{"formula": "rutile TiO2", "sg": "P4_2/mnm", "case": "point defect Zr_Ti", "xc": "HSE06", "remark": "this charge state isn't settled", "nearest-neighbour Zr–O distance, charge state +2 [Å]": 1.97, "off-center distance of the Zr dopant, charge state +2 [Å]": 0.50, "nearest-neighbour Zr–O distance, charge state 0 [Å]": 2.06, "off-center distance of the Zr dopant, charge state 0 [Å]": 0.01}
{"formula": "Cu2O", "sg": "Pn-3m", "case": "Zr on Cu's site", "xc": "DD-RSH-CAM", "remark": "this charge state isn't settled", "nearest-neighbour Zr–O distance, charge state +3 [Å]": 1.99, "off-center distance of the Zr dopant, charge state +3 [Å]": 1.28, "nearest-neighbour Zr–O distance, charge state +2 [Å]": 1.98, "off-center distance of the Zr dopant, charge state +2 [Å]": 1.13}
{"formula": "MgO", "sg": "Fm-3m", "case": "Zr on Mg's site", "xc": "DD-RSH-CAM", "nearest-neighbour Zr–O distance, charge state -1 [Å]": 2.30, "off-center distance of the Zr dopant, charge state -1 [Å]": 0.00}
{"formula": "monoclinic HfO2", "sg": "P2_1/c", "case": "point defect Zr_Hf", "xc": "DD-RSH-CAM", "remark": "this charge state isn't settled", "nearest-neighbour Zr–O distance, charge state +2 [Å]": 2.04, "off-center distance of the Zr dopant, charge state +2 [Å]": 0.21, "nearest-neighbour Zr–O distance, charge state 0 [Å]": 2.03, "off-center distance of the Zr dopant, charge state 0 [Å]": 0.01, "nearest-neighbour Zr–O distance, charge state -1 [Å]": 2.11, "off-center distance of the Zr dopant, charge state -1 [Å]": 0.07}
{"formula": "alpha-quartz SiO2", "sg": "P3221", "case": "Zr on Si's site", "xc": "DD-RSH-CAM", "nearest-neighbour Zr–O distance, charge state -2 [Å]": 1.91, "off-center distance of the Zr dopant, charge state -2 [Å]": 0.57}